Calculated properties

Formula, Space group, Functional, Result
FeTaMoO6, P42nm, HSE, largest sphere-integrated Fe moment magnitude 3.40 μB; largest sphere-integrated Mo moment magnitude 0.54 μB
Fe10O11, "P-1, no. 2", HSE, largest sphere-integrated Fe moment magnitude 3.99 μB; largest sphere-integrated O moment magnitude 0.18 μB
Cs2BaMnBr6, "Fm-3m, no. 225", HSE, largest sphere-integrated Mn moment magnitude 4.54 μB
Ca3CmTi4O12, "Pm, no. 6", HSE, largest absolute value of the integrated magnetization in a Cm atomic sphere 6.43 μB; largest sphere-integrated Ti moment magnitude 0.19 μB
BaNi(SeO4)2, "R-3, no. 148", HSE, largest sphere-integrated Ni moment magnitude 1.75 μB
NaAg2CuCl6, "P1, no. 1", HSE, largest sphere-integrated Cu moment magnitude 0.66 μB; largest sphere-integrated Ag moment magnitude 0.36 μB; largest sphere-integrated Cl moment magnitude 0.13 μB
cobalt(II) fluorosulfate, "P-3, no. 147", HSE, largest sphere-integrated Co moment magnitude 2.67 μB
PaSiBr, "R-3m, no. 166", HSE, largest sphere-integrated Pa moment magnitude 0.84 μB